DFT results

tetragonal Sr4NiPtZn2N2 [I4/mmm] by GGA-PBEsol → DOS within ~0.4 eV of EF 0.642 states/eV per atom, polycrystalline shear modulus in the Voigt-Reuss-Hill approximation 32.49 GPa, VRH Young's modulus 83.58 GPa, frequency of the highest optical mode at Γ in the computed cell 855.4 1/cm, excess enthalpy over a mechanical mixture of P4/mmm Sr2NiZnN and P4/mmm Sr2PtZnN -8.550 meV per atom, ν (Hill average) 0.286
monoclinic Y3As2Se [C2/m] by HSE12s → DOS within ~0.4 eV of EF 0.247 states/eV per atom
trigonal WSn3S6Te2 [P3m1] by optB86b-vdW → DOS within ~0.4 eV of EF 0.225 states/eV per atom
monoclinic CsBiN [C2/m] by r²SCAN → DOS within ~0.4 eV of EF 0.614 states/eV per atom
tetragonal NbVAu2 [P4/mmm] by r²SCAN+SOC → DOS within ~0.4 eV of EF 0.993 states/eV per atom, excess enthalpy over a mechanical mixture of P4/mmm NbAu and P4/mmm VAu 15.25 meV per atom
orthorhombic HfNbTa2Ge2 [Cmcm] by GGA-PBEsol → DOS within ~0.4 eV of EF 0.471 states/eV per atom
hcp Ca by r²SCAN+D4 → DOS within ~0.4 eV of EF 1.311 states/eV per atom
orthorhombic Hf2MnNi [Immm] by GGA-PBEsol → DOS within ~0.4 eV of EF 0.785 states/eV per atom, frequency of the highest optical mode at Γ in the computed cell 220.9 1/cm
Mg2LaSc3Zr2O2 [Fmmm] by GGA-PBEsol → DOS within ~0.4 eV of EF 0.648 states/eV per atom, polycrystalline shear modulus in the Voigt-Reuss-Hill approximation 55.64 GPa, VRH Young's modulus 139.2 GPa, frequency of the highest optical mode at Γ in the computed cell 460.3 1/cm, ν (Hill average) 0.251, polycrystalline longitudinal sound velocity 5.921 km/s
rhombohedral Ga [R-3m] by HSE → DOS within ~0.4 eV of EF 0.194 states/eV per atom
tetragonal ordered Ba0.5Ca1.5La [P4/mmm] by r²SCAN → DOS within ~0.4 eV of EF 1.374 states/eV per atom, frequency of the highest optical mode at Γ in the computed cell 152.6 1/cm
orthorhombic Co2Ni2AsP [Imma] by r²SCAN (remark: doubtful: the average over energy may be far from the value at the Fermi level itself, and can even change the other way) → DOS within ~0.4 eV of EF 0.398 states/eV per atom
hexagonal Al2InP3 [P6322] by r²SCAN → DOS within ~0.4 eV of EF 0.279 states/eV per atom
monoclinic Y2SiTe [C2/m] by HSE12 → DOS within ~0.4 eV of EF 0.189 states/eV per atom
cubic Mg4Zn3CdIn4 [P-43m] by optB88-vdW → DOS within ~0.4 eV of EF 0.356 states/eV per atom
orthorhombic CrMo2Os6Si3 [Immm] by r²SCAN → DOS within ~0.4 eV of EF 0.786 states/eV per atom
orthorhombic CaZn2Ga2 [Fmmm] by HSE → DOS within ~0.4 eV of EF 0.303 states/eV per atom, frequency of the highest optical mode at Γ in the computed cell 232.1 1/cm
monoclinic TaNbGaB [Cm] by HISS → DOS within ~0.4 eV of EF 0.255 states/eV per atom, excess enthalpy over a mechanical mixture of R3m Ta2GaB and R3m Nb2GaB -2.017 meV per atom
monoclinic Ta5W3N8 [C2/m] by GGA-PBEsol → DOS within ~0.4 eV of EF 0.355 states/eV per atom, polycrystalline shear modulus in the Voigt-Reuss-Hill approximation 203.8 GPa, VRH Young's modulus 517.5 GPa, frequency of the highest optical mode at Γ in the computed cell 619.6 1/cm, excess enthalpy over a mechanical mixture of P63mc WN and P63mc TaN -18.24 meV per atom, ν (Hill average) 0.270
cubic GeP2 [Pa-3] by r²SCAN → DOS within ~0.4 eV of EF 0.235 states/eV per atom
monoclinic CuPb2As3 [Cc] by r²SCAN → DOS within ~0.4 eV of EF 0.217 states/eV per atom
In2B5P3As4 [R3m] by HSE → DOS within ~0.4 eV of EF 0.089 states/eV per atom
orthorhombic Ca2CuO3 [Immm] by GGA-PBEsol → DOS within ~0.4 eV of EF 0.135 states/eV per atom
monoclinic Co2NiFe3 [C2/m] by PBEsol+SOC → DOS within ~0.4 eV of EF 0.979 states/eV per atom, largest on-site spin moment 2.643 μ_B, magnitude of the largest atomic orbital magnetic moment 0.064 μ_B
tetragonal FeIr3 [P4/mmm], ε_biax = +3.6% in the (110) plane, all other strains zero by GGA-PBEsol → DOS within ~0.4 eV of EF 1.144 states/eV per atom, frequency of the highest optical mode at Γ in the computed cell 196.8 1/cm, largest on-site spin moment 2.708 μ_B, energy difference ΔE with respect to the unstrained lattice 74.65 meV per atom, average in-plane stress (tensile positive) 22.53 GPa
Nb3CN2 [Ima2] by SCAN → DOS within ~0.4 eV of EF 0.258 states/eV per atom
orthorhombic BaRh2GeP [Fmm2] by BLYP → DOS within ~0.4 eV of EF 0.485 states/eV per atom
monoclinic Sr2CaAu3Si6 [C2/m], at the lattice parameters of Sr2CaPd3Si6 by GGA-PBEsol → DOS within ~0.4 eV of EF 0.277 states/eV per atom
orthorhombic BaCa3Ir2Ag2N2 [Fmmm] by r²SCAN → DOS within ~0.4 eV of EF 0.367 states/eV per atom, frequency of the highest optical mode at Γ in the computed cell 874.9 1/cm, excess enthalpy over a mechanical mixture of P4/mmm Ba2IrAgN and P4/mmm Ca2IrAgN 51.88 meV per atom
trigonal Sr2Au [P-3m1] by r²SCAN+SOC → DOS within ~0.4 eV of EF 0.717 states/eV per atom
monoclinic BaO4 [C2/c] by OFR2 → DOS within ~0.4 eV of EF 1.054 states/eV per atom
Zr3C2As [P63/mmc] by r²SCAN+D3(BJ) → DOS within ~0.4 eV of EF 0.304 states/eV per atom